Calculated properties

Compound  Symmetry  Theory  Enthalpy of formation [eV/atom]
potassium lithium iodide (K2Li3I5)  C2/m  LDA  -1.72